Computed values

DFT-r2SCAN gives the (10-2) surface of MgFe2As2 (P2/c) a γ_surf of 0.57 J m-2.
DFT-r2SCAN predicts that a (111̄)-oriented monoclinic Mo₂O₈Zr surface (C2/c) has a γ_surf of 0.61 J m-2.
r²SCAN+rVV10 predicts that a (011̄1)-oriented trigonal Mo₂NbTc₃ surface (P3̄m1) has a γ_surf of 3.24 J m-2.
DFT-r2SCAN gives the (21-1) surface of KTlRe2O8 (P-1) a γ_surf of 0.18 J m-2.
r²SCAN+rVV10 predicts that a (101̄)-oriented triclinic Br₅Ga₃O surface (P1̄) has a γ_surf of 0.17 J m-2.
DFT-r2SCAN predicts that a (111)-oriented pyrochlore Ca₂O₇Ta₂ surface (remark: may be polar) has a γ_surf of 2.23 J m-2.
DFT-r2SCAN predicts that a (120)-oriented orthorhombic AlCuS₂ surface (Pna2₁) has a γ_surf of 0.63 J m-2.
r²SCAN+rVV10 predicts that a (111̄)-oriented monoclinic Cs₂SnTe₆Zn₃ surface (C2/c) has a γ_surf of 0.31 J m-2.
DFT-r2SCAN predicts that the (11-20) surface of Ta2V3Si (P63/mmc) has a γ_surf of 2.66 J m-2.
DFT-r2SCAN predicts that a (110)-oriented cubic BiNSc₃ surface (Pm3̄m) has a γ_surf of 1.06 J m-2.
DFT-r2SCAN gives a (112̄0)-oriented w-AlN surface a γ_surf of 2.51 J m-2.
DFT-r2SCAN gives the (0001) surface of LiScS2 (R-3m) (remark: may be polar) a γ_surf of 1.42 J m-2.
DFT-r2SCAN predicts that a (213̄1)-oriented hexagonal BBeCo surface (P6̄2m) has a γ_surf of 2.31 J m-2.
DFT-r2SCAN predicts that the (101) surface of anatase-type SnO2 (I41/amd) has a γ_surf of 1.03 J m-2.
DFT-r2SCAN predicts that a (100)-oriented tetragonal BiCsSn surface (P4̄m2) has a γ_surf of 0.17 J m-2.
r²SCAN+rVV10 gives a (111̄)-oriented monoclinic F₄N₂O₂Zn surface (C2/m) a γ_surf of 0.40 J m-2.
DFT-r2SCAN gives the (210) surface plane of galena (PbS) (Fm3̄m) a γ_surf of 0.28 J m-2.
DFT-r2SCAN gives a (101̄4)-oriented rhombohedral MgNbO₃ surface (R3̄) a γ_surf of 0.76 J m-2.
r²SCAN+U gives a (110)-oriented orthorhombic BiFeO₃ surface (Pna2₁) a γ_surf of 0.73 J m-2.
r²SCAN+rVV10 predicts that a (100)-oriented monoclinic HfS₄Sn₂ surface (C2/m) has a γ_surf of 0.25 J m-2.
DFT-r2SCAN gives a (110)-oriented orthorhombic As₄Ge₃ surface (Pnma) a γ_surf of 0.39 J m-2.
DFT-r2SCAN predicts that a (101̄7)-oriented rhombohedral Ni₂SiSr surface (R3̄m) (non-spin-polarized) has a γ_surf of 1.26 J m-2.
r²SCAN+rVV10 gives a (011)-oriented monoclinic O₆SnTe₂ surface (P2₁/c) a γ_surf of 0.81 J m-2.
DFT-r2SCAN predicts that a (100)-oriented tetragonal Cs₂HfMgO₄ surface (I4̄) has a γ_surf of 0.57 J m-2.
DFT-r2SCAN gives a (010)-oriented orthorhombic BaLaNO₅Ti₂ surface (Pmc2₁) a γ_surf of 1.21 J m-2.
DFT-r2SCAN gives a (101̄2)-oriented hexagonal C₂MoNSc₂ surface (P6₃/mmc) a γ_surf of 1.96 J m-2.
DFT-r2SCAN gives the (101) surface of β1-NiZn (P4/mmm) (no spin) a γ_surf of 1.67 J m-2.
r²SCAN+rVV10 gives a (011)-oriented monoclinic S₄SiSn₂ surface (P2₁) a γ_surf of 0.28 J m-2.
r²SCAN+rVV10 gives a (011̄2)-oriented trigonal SeSn₃Te₂ surface (P3m1) a γ_surf of 0.33 J m-2.
DFT-r2SCAN predicts that a (116)-oriented tetragonal Be₂O₃Zn surface (I4̄m2) has a γ_surf of 1.21 J m-2.
DFT-r2SCAN gives a (112̄0)-oriented trigonal Ga₃NaP₄Sn surface (P3m1) a γ_surf of 0.94 J m-2.
DFT-r2SCAN gives the (31-42) surface of Co3RhSn3Ge3Te6 (R-3) (no spin) a γ_surf of 0.78 J m-2.